Relaxed structures from a DFT study of the aqueous cleavage of the Si-O bond of Si(OH)3-OSiH3 (a cluster model of SiO2) by two HF; 3 further explicit waters, its parts already together

They can include metastable forms and fragments. Learned potentials proposed many of the starting structures.

The reactants' complex (2 F, 14 H, 7 O and 2 Si atoms, singlet), relaxed in B3LYP-D4 in a continuum of water:
25
pbc="F F F"
O 0.346 1.748 -1.669
Si 0.878 0.351 -0.998
O 0.639 -0.932 -1.981
O 0.12 0.031 0.418
O 2.47 0.532 -0.771
Si 3.758 0.451 0.255
F -3.111 -2.351 0.437
F -1.884 0.196 -2.637
O -3.515 -0.052 -0.876
O -0.804 -2.378 1.07
O 0.412 1.73 2.438
H -0.538 1.691 -2.073
H -0.237 -0.952 -2.406
H 0.194 0.684 1.171
H 3.374 0.987 1.584
H 4.196 -0.958 0.394
H 4.851 1.265 -0.322
H -2.114 -2.373 0.734
H -2.57 0.086 -1.884
H -3.382 -0.894 -0.377
H -3.408 0.659 -0.224
H -0.425 -1.477 0.87
H -0.691 -2.514 2.025
H 0.074 2.62 2.252
H 1.367 1.852 2.572
